Calculated properties

At the HSE06-D3(BJ)//r2SCAN+rVV10 level, the reaction O-H* + SiMe3Cl + MeNH2 → O-SiMe3* + MeNH2·HCl (first ligand exchange) on α-cristobalite SiO2(101) with 4.9 single silanols per nm² (1.63 nm² cell) (remark: not checked against measurements) shows an E_ads of both co-adsorbed molecules before reaction (negative if bound) of -1.47 eV, a reaction energy with both reactants and products at infinite separation of -0.86 eV, a reaction energy at the most stable site found, from separated reactants to separated products of -0.95 eV, an energy change from separated reactants to products still adsorbed on the surface of -2.33 eV and an energy cost of desorbing the gaseous product from the surface of 1.46 eV.